When a Ga atom (bonded to 4 O; to 5 O without the defect; 3.08 Å from the defect) at an O vacancy holding one H (charge -1; as H on metal; the missing O was bonded to 2 In and 1 Ga; nearest metals In at 1.4 Å, In at 2.1 Å, Ga at 2.7 Å, Ga at 3.2 Å and Zn at 3.2 Å) in amorphous InGaZnO4 with a low mass density of 5.53 g cm⁻³ is calculated with LAK on r²SCAN geometries (remark: such values missed their lab check; a learned potential made the glass; it may ionize in a larger cell; metals trap two of the electrons, and in HSE06 such forms are almost never as stable as charge +1), the gallium-71 quadrupolar coupling C_Q is 13.6 MHz.